Relaxed structures from a DFT study of EtOH adsorbed on fluorinated monoclinic ZrO2(001), with 7.5 bridging F per nm²

They can include metastable forms and reference structures, such as a clean host or a free molecule. Learned potentials proposed many of the starting structures, and made any amorphous part.

A slab (C2F16H6O57Zr32), relaxed in r2SCAN+rVV10 with the first 28 atoms held:
113
Lattice="10.2553 0 0 0 10.4642 0 0 0 31" pbc="T T F"
F 4.083 1.177 5
F 9.21 1.177 5.001
F 4.082 6.41 5.001
F 9.21 6.41 5
O 4.286 3.775 5.25
O 9.414 3.775 5.249
O 4.287 9.007 5.25
O 9.413 9.007 5.25
F 1.43 0.992 5.605
F 6.557 0.99 5.606
F 1.429 6.222 5.605
F 6.558 6.223 5.606
Zr 3.063 4.962 6.159
Zr 8.192 4.962 6.159
Zr 3.063 10.194 6.159
Zr 8.191 10.194 6.16
Zr 0.015 2.413 6.381
Zr 5.142 2.413 6.381
Zr 0.015 7.645 6.381
Zr 5.143 7.645 6.382
O 1.687 3.578 6.772
O 6.816 3.578 6.772
O 1.687 8.81 6.772
O 6.815 8.811 6.773
O 3.662 1.249 7.48
O 8.789 1.249 7.48
O 3.662 6.481 7.479
O 8.79 6.48 7.48
O 4.072 3.919 7.793
O 9.199 3.918 7.794
O 4.074 9.152 7.797
O 9.197 9.151 7.8
O 0.89 1.601 8.278
O 6.021 1.599 8.283
O 0.892 6.833 8.276
O 6.019 6.833 8.278
Zr 2.495 2.798 8.7
Zr 7.622 2.803 8.704
Zr 2.494 8.032 8.701
Zr 7.616 8.038 8.709
Zr 4.776 0.224 9.141
Zr 9.893 0.23 9.134
Zr 4.764 5.46 9.13
Zr 9.89 5.462 9.131
O 1.286 4.244 9.487
O 6.41 4.241 9.496
O 1.294 9.485 9.482
O 6.42 9.476 9.512
O 3.202 1.332 10.089
O 8.322 1.335 10.098
O 3.199 6.565 10.083
O 8.322 6.571 10.089
O 3.65 3.881 10.381
O 8.776 3.885 10.384
O 3.659 9.113 10.39
O 8.787 9.123 10.403
O 0.433 0.965 10.985
O 5.561 0.965 11.007
O 0.429 6.2 10.977
O 5.565 6.208 10.981
Zr 2.084 4.993 11.329
Zr 7.216 4.989 11.341
Zr 2.087 10.215 11.335
Zr 7.236 10.23 11.379
Zr 4.348 2.42 11.768
Zr 9.466 2.409 11.777
Zr 4.373 7.657 11.771
Zr 9.48 7.659 11.776
O 0.881 8.789 12.144
O 0.835 3.609 12.174
O 5.953 3.612 12.184
O 5.99 8.834 12.196
O 2.751 1.304 12.695
O 7.882 1.317 12.72
O 2.79 6.531 12.682
O 7.893 6.54 12.691
O 3.193 3.974 12.972
O 8.316 3.979 12.98
O 3.214 9.213 12.989
O 8.355 9.221 13.029
O 5.086 1.692 13.741
O 10.247 1.689 13.684
O 0.034 6.858 13.695
O 5.148 6.901 13.724
Zr 1.692 2.801 14.044
Zr 6.814 2.795 14.079
Zr 1.728 7.985 14.055
Zr 6.848 8.046 14.094
Zr 3.746 0.261 14.332
Zr 3.794 5.484 14.316
Zr 8.901 5.498 14.313
Zr 8.918 0.303 14.458
F 0.336 9.398 14.728
F 0.322 4.255 14.836
F 5.422 9.503 14.83
F 5.454 4.268 14.862
O 2.556 6.634 15.243
O 7.688 6.676 15.246
O 2.424 1.378 15.253
O 7.56 1.436 15.269
F 2.802 3.975 15.45
F 7.935 4.013 15.468
F 2.78 9.231 15.475
F 7.876 9.256 15.514
H 0.795 0.729 16.161
O 10.09 0.774 16.351
H 9.934 2.821 16.704
C 9.845 1.883 17.258
H 8.806 1.774 17.562
H 1.582 1.921 18.072
C 0.55 1.824 18.418
H 0.446 0.885 18.963
H 0.348 2.649 19.102

A slab (C2F16H6O57Zr32), relaxed in r2SCAN+rVV10 with the first 28 atoms held:
113
Lattice="10.2553 0 0 0 10.4642 0 0 0 31" pbc="T T F"
F 4.083 1.177 5
F 9.21 1.177 5.001
F 4.082 6.41 5.001
F 9.21 6.41 5
O 4.286 3.775 5.25
O 9.414 3.775 5.249
O 4.287 9.007 5.25
O 9.413 9.007 5.25
F 1.43 0.992 5.605
F 6.557 0.99 5.606
F 1.429 6.222 5.605
F 6.558 6.223 5.606
Zr 3.063 4.962 6.159
Zr 8.192 4.962 6.159
Zr 3.063 10.194 6.159
Zr 8.191 10.194 6.16
Zr 0.015 2.413 6.381
Zr 5.142 2.413 6.381
Zr 0.015 7.645 6.381
Zr 5.143 7.645 6.382
O 1.687 3.578 6.772
O 6.816 3.578 6.772
O 1.687 8.81 6.772
O 6.815 8.811 6.773
O 3.662 1.249 7.48
O 8.789 1.249 7.48
O 3.662 6.481 7.479
O 8.79 6.48 7.48
O 4.072 3.919 7.793
O 9.199 3.918 7.794
O 4.074 9.152 7.797
O 9.197 9.151 7.8
O 0.89 1.601 8.278
O 6.02 1.599 8.283
O 0.892 6.833 8.276
O 6.019 6.833 8.278
Zr 2.494 2.798 8.7
Zr 7.621 2.803 8.704
Zr 2.494 8.032 8.701
Zr 7.616 8.038 8.709
Zr 4.775 0.224 9.141
Zr 9.893 0.23 9.134
Zr 4.764 5.46 9.13
Zr 9.89 5.462 9.131
O 1.286 4.244 9.487
O 6.41 4.241 9.496
O 1.294 9.485 9.482
O 6.42 9.476 9.512
O 3.202 1.332 10.089
O 8.322 1.335 10.098
O 3.198 6.565 10.083
O 8.321 6.571 10.089
O 3.65 3.881 10.381
O 8.775 3.885 10.384
O 3.659 9.113 10.39
O 8.786 9.123 10.403
O 0.433 0.965 10.985
O 5.561 0.964 11.007
O 0.428 6.2 10.977
O 5.564 6.207 10.982
Zr 2.083 4.992 11.329
Zr 7.216 4.989 11.341
Zr 2.086 10.215 11.335
Zr 7.236 10.23 11.379
Zr 4.347 2.42 11.768
Zr 9.466 2.409 11.777
Zr 4.372 7.657 11.771
Zr 9.479 7.659 11.776
O 0.88 8.789 12.144
O 0.834 3.609 12.175
O 5.952 3.611 12.184
O 5.989 8.834 12.196
O 2.751 1.304 12.696
O 7.881 1.317 12.72
O 2.789 6.531 12.682
O 7.892 6.54 12.692
O 3.192 3.974 12.972
O 8.315 3.979 12.98
O 3.213 9.213 12.989
O 8.354 9.221 13.029
O 5.085 1.692 13.742
O 10.246 1.688 13.682
O 0.034 6.857 13.695
O 5.147 6.901 13.724
Zr 1.691 2.8 14.045
Zr 6.814 2.795 14.079
Zr 1.728 7.985 14.055
Zr 6.847 8.046 14.094
Zr 3.745 0.261 14.332
Zr 3.793 5.484 14.316
Zr 8.9 5.497 14.314
Zr 8.917 0.303 14.458
F 0.336 9.399 14.728
F 0.321 4.253 14.836
F 5.421 9.503 14.83
F 5.454 4.269 14.861
O 2.555 6.634 15.244
O 7.686 6.675 15.246
O 2.423 1.378 15.253
O 7.559 1.435 15.269
F 2.801 3.975 15.45
F 7.935 4.012 15.468
F 2.779 9.231 15.476
F 7.876 9.255 15.514
H 0.794 0.728 16.161
O 10.088 0.775 16.349
H 9.973 2.818 16.739
C 9.843 1.872 17.27
H 8.793 1.784 17.54
H 1.554 1.838 18.144
C 0.51 1.764 18.457
H 0.364 0.819 18.98
H 0.311 2.581 19.152

A slab (C2F16H6O57Zr32), relaxed in r2SCAN+rVV10 with the first 28 atoms held:
113
Lattice="10.2553 0 0 0 10.4642 0 0 0 31" pbc="T T F"
F 4.083 1.177 5
F 9.21 1.177 5.001
F 4.082 6.41 5.001
F 9.21 6.41 5
O 4.286 3.775 5.25
O 9.414 3.775 5.249
O 4.287 9.007 5.25
O 9.413 9.007 5.25
F 1.43 0.992 5.605
F 6.557 0.99 5.606
F 1.429 6.222 5.605
F 6.558 6.223 5.606
Zr 3.063 4.962 6.159
Zr 8.192 4.962 6.159
Zr 3.063 10.194 6.159
Zr 8.191 10.194 6.16
Zr 0.015 2.413 6.381
Zr 5.142 2.413 6.381
Zr 0.015 7.645 6.381
Zr 5.143 7.645 6.382
O 1.687 3.578 6.772
O 6.816 3.578 6.772
O 1.687 8.81 6.772
O 6.815 8.811 6.773
O 3.662 1.249 7.48
O 8.789 1.249 7.48
O 3.662 6.481 7.479
O 8.79 6.48 7.48
O 4.071 3.918 7.794
O 9.2 3.919 7.793
O 4.068 9.151 7.8
O 9.203 9.152 7.797
O 0.893 1.598 8.282
O 6.018 1.602 8.277
O 0.892 6.832 8.277
O 6.02 6.834 8.277
Zr 2.494 2.803 8.704
Zr 7.622 2.798 8.7
Zr 2.488 8.037 8.709
Zr 7.622 8.032 8.702
Zr 4.766 0.229 9.133
Zr 9.903 0.225 9.141
Zr 4.763 5.462 9.131
Zr 9.891 5.46 9.13
O 1.282 4.24 9.496
O 6.414 4.244 9.488
O 1.292 9.476 9.513
O 6.422 9.484 9.482
O 3.195 1.335 10.097
O 8.33 1.333 10.089
O 3.194 6.571 10.088
O 8.326 6.565 10.084
O 3.648 3.886 10.383
O 8.777 3.882 10.383
O 3.659 9.123 10.404
O 8.788 9.113 10.391
O 0.434 0.966 11.006
O 5.563 0.965 10.98
O 0.438 6.208 10.982
O 5.555 6.199 10.98
Zr 2.089 4.99 11.34
Zr 7.21 4.991 11.331
Zr 7.215 10.215 11.335
Zr 2.108 10.231 11.379
Zr 4.342 2.408 11.773
Zr 9.474 2.42 11.769
Zr 4.353 7.659 11.776
Zr 9.5 7.657 11.773
O 6.009 8.788 12.143
O 0.824 3.614 12.185
O 5.964 3.606 12.174
O 0.862 8.835 12.198
O 2.755 1.32 12.718
O 7.88 1.301 12.696
O 2.765 6.542 12.692
O 7.918 6.529 12.683
O 3.188 3.98 12.978
O 8.319 3.971 12.977
O 3.226 9.224 13.03
O 8.342 9.21 12.989
O 5.126 1.678 13.67
O 10.216 1.691 13.738
O 0.02 6.902 13.726
O 5.159 6.863 13.698
Zr 1.687 2.796 14.076
Zr 6.819 2.793 14.052
Zr 1.722 8.046 14.095
Zr 6.856 7.987 14.055
Zr 8.879 0.259 14.331
Zr 3.772 5.497 14.313
Zr 8.92 5.483 14.318
Zr 3.792 0.308 14.453
F 5.472 9.409 14.725
F 5.452 4.259 14.822
F 0.302 9.503 14.835
F 0.33 4.27 14.863
O 7.681 6.634 15.244
O 2.557 6.672 15.248
O 2.422 1.428 15.265
O 7.567 1.378 15.256
F 2.819 4.004 15.47
F 7.93 3.976 15.455
F 7.914 9.228 15.477
F 2.764 9.253 15.517
H 5.91 0.774 16.25
O 4.939 0.835 16.336
H 5.21 3.448 17.08
H 3.498 1.694 17.464
C 4.554 1.461 17.585
C 5.379 2.695 17.85
H 6.446 2.462 17.882
H 4.67 0.717 18.376
H 5.098 3.123 18.814

A slab (C2F16H6O57Zr32), relaxed in r2SCAN+rVV10 with the first 28 atoms held:
113
Lattice="10.2553 0 0 0 10.4642 0 0 0 31" pbc="T T F"
F 4.083 1.177 5
F 9.21 1.177 5.001
F 4.082 6.41 5.001
F 9.21 6.41 5
O 4.286 3.775 5.25
O 9.414 3.775 5.249
O 4.287 9.007 5.25
O 9.413 9.007 5.25
F 1.43 0.992 5.605
F 6.557 0.99 5.606
F 1.429 6.222 5.605
F 6.558 6.223 5.606
Zr 3.063 4.962 6.159
Zr 8.192 4.962 6.159
Zr 3.063 10.194 6.159
Zr 8.191 10.194 6.16
Zr 0.015 2.413 6.381
Zr 5.142 2.413 6.381
Zr 0.015 7.645 6.381
Zr 5.143 7.645 6.382
O 1.687 3.578 6.772
O 6.816 3.578 6.772
O 1.687 8.81 6.772
O 6.815 8.811 6.773
O 3.662 1.249 7.48
O 8.789 1.249 7.48
O 3.662 6.481 7.479
O 8.79 6.48 7.48
O 4.072 3.919 7.793
O 9.199 3.918 7.794
O 4.074 9.152 7.797
O 9.196 9.151 7.8
O 0.89 1.601 8.278
O 6.021 1.599 8.283
O 0.892 6.833 8.277
O 6.019 6.832 8.278
Zr 2.494 2.798 8.7
Zr 7.621 2.803 8.704
Zr 2.494 8.032 8.701
Zr 7.616 8.038 8.709
Zr 4.775 0.225 9.141
Zr 9.893 0.229 9.133
Zr 4.763 5.46 9.13
Zr 9.89 5.462 9.131
O 1.286 4.243 9.488
O 6.409 4.241 9.497
O 1.295 9.486 9.481
O 6.42 9.476 9.513
O 3.201 1.332 10.09
O 8.322 1.335 10.097
O 3.198 6.565 10.084
O 8.321 6.571 10.089
O 3.65 3.882 10.383
O 8.775 3.886 10.384
O 3.66 9.113 10.39
O 8.786 9.123 10.404
O 0.434 0.964 10.982
O 5.561 0.966 11.007
O 0.427 6.198 10.98
O 5.565 6.208 10.982
Zr 2.082 4.99 11.331
Zr 7.215 4.989 11.34
Zr 2.087 10.215 11.335
Zr 7.235 10.231 11.379
Zr 4.346 2.42 11.771
Zr 9.468 2.408 11.774
Zr 4.373 7.657 11.772
Zr 9.48 7.659 11.775
O 0.883 8.785 12.139
O 0.836 3.605 12.174
O 5.951 3.614 12.186
O 5.989 8.834 12.198
O 2.751 1.302 12.698
O 7.881 1.32 12.719
O 2.79 6.529 12.683
O 7.891 6.542 12.692
O 3.19 3.972 12.977
O 8.315 3.979 12.979
O 3.214 9.211 12.989
O 8.353 9.225 13.031
O 5.086 1.692 13.741
O 10.251 1.68 13.674
O 0.032 6.861 13.696
O 5.148 6.902 13.727
Zr 1.688 2.796 14.053
Zr 6.814 2.796 14.078
Zr 1.729 7.985 14.053
Zr 6.848 8.047 14.095
Zr 3.747 0.261 14.333
Zr 3.793 5.483 14.318
Zr 8.899 5.499 14.311
Zr 8.919 0.307 14.453
F 0.345 9.407 14.714
F 0.324 4.26 14.823
F 5.427 9.504 14.834
F 5.456 4.269 14.864
O 2.554 6.633 15.244
O 7.686 6.675 15.248
O 2.432 1.377 15.259
O 7.552 1.43 15.267
F 2.802 3.976 15.456
F 7.942 4.009 15.469
F 2.785 9.227 15.477
F 7.889 9.255 15.519
H 0.786 0.788 16.244
O 10.068 0.813 16.339
H 9.963 3.437 17.078
H 8.584 1.446 17.556
C 9.669 1.378 17.611
C 0.049 2.728 17.831
H 1.139 2.664 17.79
H 9.944 0.663 18.391
H 10.026 3.111 18.814
